1. charge-compensated Mg-doped tetragonal HfO2 (P42/nmc) with Mg on 3.12% of cation sites and vacancies on 1.56% of O sites, clamped to the polar phase's (001) plane at +1% biaxial strain, in its own lowest orientation, one quasi-random Hf31MgO63 cell: PBEsol (remark: the same calculation in r2SCAN+rVV10 missed its lab check; the tetragonal cell is distorted, and is tetragonal only on average) ΔE relative to the polar Pca2_1 film 56.4 meV per formula unit
2. La-doped HfO2/SiO2 on Si(001), O atom (bonded to 1 Si at 1.61 Å and 2 La at 2.37 to 2.44 Å; 0.2 Å into the amorphous HfO2 from the SiO2/HfO2 interface nearest the channel's upper face) in a stack: PBEsol ΔSCF on HSE06 geometries (remark: atoms' shifts narrowly missed their lab check; one small model of the interface; includes this model's interface dipole) O 1s BE shift (vs. mean line inside the a-SiO2 on top of the channel) -1.58 eV, initial-state contribution to the O 1s core-level shift relative to the mean line position inside the amorphous SiO2 on the upper face of the channel -0.85 eV, O 1s BE shift due to final-state effects, relative to the average line inside the amorphous SiO2 layer on the upper side of the channel -0.73 eV
3. substitutional B on Si sites at the (114)[1-10] symmetric tilt grain boundary of C11b-MoSi2, one solute atom per 0.81 nm²: r²SCAN (remark: not checked against measurements; the host has moments that may be an artifact; the fracture surfaces are metastable) Δ(2γ_int) per solute atom in the Rice-Wang model, solute at its most stable site on either fracture surface (negative = embrittling) 0.26 eV, ΔW_sep (solute at its lowest-energy fracture-surface site) 0.05 J/m^2, ΔE_seg,surf vs substitutional site in bulk MoSi2, most stable site on either fracture surface, negative if bound -1.28 eV
4. supported Ta_6 cluster on bare m-HfO2(-111), lowest form found, unreacted with the surface: rev-vdW-DF2 (remark: the same calculation in r2SCAN+rVV10 missed its lab check; rests on an intact structure that is metastable against reacting with the surface) Eb/n relative to isolated adatoms (positive = attractive) 2.57 eV, E_(N−1) + E1 − EN (adsorbed clusters and isolated adatom) 2.67 eV, energy required to break up into separate 4- and 2-atom clusters on the surface 3.75 eV
5. dissociation of adsorbed HCOOH into adsorbed HCOO and H on Co(0001): RPBE//rev-vdW-DF2 (remark: not checked against measurements) ΔE of reaction with adsorbates at infinite separation -0.61 eV
6. amorphous InGaZnO4 of low density (5.24 g/cm³), Zn atom (bonded to 4 O; 3.88 Å from the defect) at interstitial H (charge -1; as a hydroxyl; nearest metals Zn at 2.4 Å, In at 2.6 Å, In at 3.0 Å, Ga at 3.2 Å and Ga at 3.2 Å): r²SCAN (remark: such values missed their lab check; a learned potential made the glass; metals trap two of the electrons, and in HSE06 such forms are almost never as stable as charge +1; includes a lasting rearrangement of the glass) ⁶⁷Zn NQCC (C_Q) -10.8 MHz, EFG asymmetry parameter η 0.54
7. amorphous In-Ga-Zn oxide (In:Ga:Zn = 1:1:2), Zn atom (bonded to 5 O; to 4 O without the defect; 2.49 Å from the defect) at interstitial H (charge +1; as a hydroxyl; nearest metals Ga at 2.4 Å, Zn at 2.5 Å, Zn at 2.6 Å, Zn at 2.8 Å and Ga at 2.9 Å): r²SCAN (remark: such values missed their lab check; a learned potential made the glass) ⁶⁷Zn NQCC (C_Q) -25.3 MHz, EFG asymmetry parameter η 0.15
8. CH3CHCH2* → CH2CHCH2* + H* on Al/Rh-terminated RhAl(110): harmonic transition-state theory on rev-vdW-DF2 (remark: this method missed its lab check on barriers) log₁₀ of the forward rate constant kf (s⁻¹) at 200 °C 6.9, log₁₀ of the forward rate constant kf (s⁻¹) at 300 °C 7.9, log₁₀ of the forward rate constant kf (s⁻¹) at 400 °C 8.6, lg(k_rev/s⁻¹) at 300 °C, site-normalised, unit coverages 6.1, log10 of the reactive sticking probability at 300 °C -0.8
9. amorphous SiO2 of low density, reaction Si-O + HF → Si-F + H-O of one molecule with one Si-O bond, at one 1.61 Å bond picked for a low transition state, with the attacked Si bonded to 4 O, and the leaving O to 2 Si at an angle of 125° to the bond, in the product: r²SCAN+rVV10 (remark: the glass is a bond-switching model) partial charge of the attacked silicon from Bader analysis 3.26 e, Bader charge on the leaving O atom -1.44 e, atoms-in-molecules (AIM) net charge of the molecule's fluorine -0.84 e, partial charge (Bader) on the transferred H 0.64 e
10. gaseous NiF, name: nickel monofluoride: B2GP-PLYP-D3(BJ)//ωB97X-D3(BJ) (remark: not checked against measurements; not a one-electron transition, so may not be a spectrum's first strong band) electron affinity (vertical) 0.75 eV
11. clean TiC(100), reaction SiMe3(NMe2) → C5H14NSi* + H* (by C-H scission; SiMe3(NMe2) = (dimethylamino)trimethylsilane), 1.21 nm² cell: rev-vdW-DF2//r²SCAN+rVV10 (remark: r2SCAN+rVV10 missed its lab check on barriers) Ea from the adsorbed state 1.07 eV, TS energy relative to separated reactants 0.11 eV
12. the aqueous conversion of [Hf(NH3)(OH)2(H2O)5]²⁺ (dodecahedral, singlet) to [Hf(NH3)(OH)2(H2O)4]²⁺ (pentagonal bipyramidal, singlet), balanced by liquid water: ωB97M-V/SMD//B3LYP-D4 with no outer waters (remark: not checked against measurements) change in standard Gibbs free energy at 25 °C -14.1 kJ/mol